Computed values

- Pb2BaC2O6F2 (R-3m, #166), sheet, layer number N = 1: r²SCAN+rVV10 heat of formation -2.14 eV atom⁻¹
- CoPdHf3Si4 (cobalt palladium hafnium silicide) (Cm, #8): r²SCAN heat of formation -0.72 eV atom⁻¹
- IrRh3 intermetallic (I4/mmm, #139): MS-B86bl (remark: doubtful: it includes the strain energy of another functional's geometry) heat of formation -0.01 eV atom⁻¹
- Ca3MgIn (Cmcm): PET-OMAD-S (machine-learned potential) heat of formation -0.27 eV atom⁻¹
- Sr2InSn (Fm-3m): r²SCAN heat of formation -0.60 eV atom⁻¹
- Sr4Mg4GaSn3 intermetallic (Pm, #6): DFT-LDA (remark: doubtful: it includes the strain energy of another functional's geometry) heat of formation -0.55 eV atom⁻¹
- NaTl2AlF6 (sodium thallium aluminum fluoride) (Fm-3m, #225): HSE heat of formation -2.84 eV atom⁻¹
- VCoNi2Si5 (Imm2): DFT-LDA (remark: doubtful: it includes the strain energy of another functional's geometry) heat of formation -0.51 eV atom⁻¹